DFT results

Rh(111) with adsorbed cyclo-CCH₂CH₂CH(O)CHCH₂CH₂CH was studied in r2SCAN+rVV10//rev-vdW-DF2 (remark: the same calculation in rev-vdW-DF2 missed its lab check; the slab's lower magnetic state isn't used), where its formation energy (against H2O(g), CH4(g) and H2(g)) equals 7.61 eV.
the reaction Si₃H₈(a) → SiH₃SiHSiH₃(a) + H(a) on IrSi(011), Si termination, b < a < c axis convention was studied in rev-vdW-DF2 (remark: not checked against measurements; an adsorbate has partly split), where its reaction energy (each species adsorbed separately) equals -2.08 eV.
The reaction O-H* + O-Ti(NMe2)3* → (O)2Ti(NMe2)2* + HNMe2 (later ligand exchange; following O-H* + Ti(NMe2)4 → O-Ti(NMe2)3* + HNMe2; the grafted Ti is bonded to one O of the surface) on hydroxylated anatase TiO2(001), with 4.7 terminal OH per nm² (1.28 nm² cell) was studied in r2SCAN+rVV10 (remark: may be largely strain), where its length of the new Ti-O bond in the product equals 1.89 Å.
Within rev-vdW-DF2//r2SCAN+rVV10, an inhibitor layer of butanoic acid (bound by nPrCOOH + NH2* → C4H7O2* + NH3) on amorphous Si₃N₄ with 4.3×10¹⁴ cm⁻² NH₂ and 4.3×10¹⁴ cm⁻² NH (supercell area of 1.16 nm²) (remark: r2SCAN+rVV10 missed its lab check on layers' densities and losses; one patch of a glass that a learned potential made; the slab has a lower form) is found to have a saturation coverage (until sites run out or further molecules gain over 0.6 eV less than the first) of 4.3 molecules per nm².
Within DFT-HSE06, an As atom occupying a N lattice site in aluminum nitride (charge +1, spin 1/2, about C3v symmetry, nucleus: As with 4 Al at 2.27 to 2.47 Å, part of the defect and with the most spin) is found to have a quadrupole coupling eQVzz/h of ⁷⁵As of 311 MHz, a field-gradient asymmetry η of 0.00, a net spin on the atom (in its Voronoi cell) of 0.499 electrons, a net s spin on the atom (in its PAW sphere) of 0.005 electrons, a net p spin on the atom (in its PAW sphere) of 0.300 electrons and a net d spin on the atom (in its PAW sphere) of 0.001 electrons.
Nb_Mo–H_ad complex in free-standing monolayer 2H-MoSe₂ was studied in r2SCAN+rVV10, where its most stable charge with Fermi level in mid gap equals 0.00 e.
Within ωB97M-V//ωB97X-D3(BJ), the gas-phase dissociative ionization e⁻ + SiCpF → SiCp + F⁺ + 2 e⁻ (remark: not checked against measurements) is found to have a thermochemical threshold energy at 0 K of 23.83 eV.
the germanium–tin neutral-atom pair in isolation (unrestricted formalism, lowest electronic state obtained) was studied in scalar-relativistic r2SCAN, where its expectation value of S² (0.7 Å apart) equals 2.00, its expectation value of S² (0.8 Å apart) equals 0.00, its expectation value of S² (0.9 Å apart) equals 0.00, its expectation value of S² (1 Å apart) equals 0.00, its expectation value of S² (1.1 Å apart) equals 0.00 and its expectation value of S² (1.2 Å apart) equals 0.00.
An O atom (bonded to 1 In, 1 Ga and 1 Zn; 2.56 Å from the defect) at interstitial H (charge -1; as a hydroxyl; nearest metals Ga at 2.6 Å, In at 2.7 Å, In at 2.7 Å, In at 2.9 Å and Zn at 3.0 Å) in low-density a-InGaZnO₄ model with ρ = 5.24 g·cm⁻³ was studied in DFT-r2SCAN (remark: not checked against measurements; a learned potential made the glass; metals trap two of the electrons, and in HSE06 such forms are almost never as stable as charge +1; includes a lasting rearrangement of the glass; without the cell's charged background, about 0.2 eV higher per unit of positive charge; with the core hole its sign may differ), where its initial-state O 1s binding-energy shift (relative to its element's mean in the defect-free film) equals 0.07 eV and its initial-state O 1s binding-energy shift (relative to the same atom without the defect) equals -0.18 eV.
Within r2SCAN on r2SCAN+rVV10 geometries, one Cl2 molecule in a-SiOC (9 at.% C, H-free, Si₄₂C₁₀O₆₄ supercell) (at the bottleneck of one simulation cell, within a ring of 7 Si and 7 O, centered 2.24 Å from the nearest atom of the unperturbed glass, shortest contact Cl···O 2.63 Å) (remark: not checked against measurements; the glass is a bond-switching model; for the intact gas, which may also react with the glass) is found to have a barrier to permeation (highest point of the easiest path through the glass, relative to the free gas) of 2.32 eV and a barrier to diffusion (highest point of the easiest path through the glass, relative to the lowest site) of 2.56 eV.
Within RPBE//rev-vdW-DF2, the (001) surface plane of orthorhombic titanium monosilicide (space group Pnma) (outer planes as cut: Si/Ti/Ti/Si at depths of 0.0/0.1/1.4/1.5 Å, axes: 6.5 × 3.6 × 5.0 Å) (remark: not checked against measurements) is found to have a work function of 3.9 eV.
Within r2SCAN+rVV10, polar orthorhombic (Pca21) Hf₀.₅Zr₀.₅O₂ with Ce on 18.8% of the cation sites (zero pressure, one Hf₁₃Zr₁₃Ce₆O₆₄ SQS) is found to have an effective coordination number of O of 3.3 and a mean bond length of O of 2.162 Å.
Within ωB97M-V//ωB97X-D3(BJ), gaseous Rh(OAc)⁺ (doublet, cation of: (acetato)rhodium) is found to have an electronic energy of the quartet relative to the doublet of 0.46 eV.
Within LAK on r2SCAN geometries, hexagonal SiC (4H, P6₃mc) with 3.0×10²¹ P atoms/cm³ occupying 6.25% of the Si positions (ordered array of neutral impurities on quasi-cubic (k) sites, 4 nearest-neighbor C, pure host's r2SCAN lattice, local symmetry 3m, spin-orbit coupling neglected) (remark: not checked against measurements; another form is close in energy, and other methods may prefer it) is found to have a dopant scattering potential for electrons (rms matrix element times cell volume, between states 1.18 Å⁻¹ apart and 0.00 eV from the band edge) of 20 eV Å³.
Within transition-state theory on r2SCAN+rVV10, the reaction Ru(chd)(CO)3 → C9H7O3Ru* + H* (by C-H scission; Ru(chd)(CO)3 = tricarbonyl(1,3-cyclohexadiene)ruthenium) at a full inhibitor layer of bis(dimethylamino)dimethylsilane (bound by SiMe2(NMe2)2 → SiC6H17N2* + ½ H2; 1.9 per nm²) on clean Ru(0001) surface (1.57 nm² surface unit cell, gas-phase pressure of 10 Pa) (remark: not checked against measurements; an unconfirmed saddle; no path to this product was searched; the inhibitors move aside, over an unknown barrier; with estimated vibrations) is found to have a log10 of the net rate per site in s⁻¹, ignoring competing reactions (150 °C) of -7.8, a log10 of the net rate per site in s⁻¹, ignoring competing reactions (250 °C) of -7.1 and a log10 of the net rate per site in s⁻¹, ignoring competing reactions (350 °C) of -6.6.
A Ga atom (neighbours O at 1.87, 1.93, 1.97, 2.00 and 2.02 Å; nearest metal Ga at 2.80 Å; 5.02 Å from the defect) at an O vacancy (charge +1; the missing O was bonded to 4 Zn; nearest metals Zn at 1.7 Å, Zn at 1.7 Å, Zn at 2.2 Å, Zn at 3.2 Å and Zn at 3.3 Å) in amorphous Ga-Zn-O with Ga:Zn = 1:2 was studied in HSE06 on r2SCAN geometries (remark: a learned potential made the glass; the structure isn't a minimum in HSE06; this form is never the stable one in HSE06), where its net s spin on the atom (in its PAW sphere) equals 0.002 electrons, its net p spin on the atom (in its PAW sphere) equals 0.002 electrons and its net d spin on the atom (in its PAW sphere) equals 0.001 electrons.